DFT results

When a Ga atom (bonded to 4 O; 3.92 Å from the defect) at an O vacancy holding one H (charge +1; as H on metal; the missing O was bonded to 4 Ga; nearest metals Ga at 1.8 Å, Ga at 2.1 Å, Ga at 2.2 Å, Ga at 2.3 Å and Ga at 3.4 Å) in amorphous Ga2O3 is calculated with HSE06 on r2SCAN geometries (remark: such values missed their lab check; a learned potential made the glass), the C_Q(⁷¹Ga) is 11.5 MHz.
When a Ga atom (with a share of the trapped electrons; neighbours O at 1.85, 1.86 and 1.97 Å; nearest metal Ga at 2.67 Å; 1.67 Å from the defect) at an O vacancy (charge 0; the missing O was bonded to 2 Ga and 1 Zn; nearest metals Ga at 1.6 Å, Ga at 1.7 Å, Zn at 2.6 Å, Ga at 3.3 Å and Zn at 3.5 Å) in amorphous InGaZnO4 of low density (5.24 g/cm³) is calculated with HSE06 on r2SCAN geometries (remark: such values missed their lab check; a learned potential made the glass), the C_Q(⁷¹Ga) is 10.0 MHz and the EFG asymmetry parameter η is 0.20.
We ran HSE06 on r2SCAN geometries on a Ga atom (bonded to 4 O; 3.21 Å from the defect) at interstitial H (charge -1; as H on metal; nearest metals Zn at 1.8 Å, In at 1.9 Å, Ga at 2.7 Å, In at 3.2 Å and Ga at 3.2 Å) in amorphous In-Ga-Zn oxide (In:Ga:Zn = 1:3:2) (remark: such values missed their lab check; a learned potential made the glass; usually not the lowest form at this charge) and found that its C_Q(⁷¹Ga) is -16.9 MHz.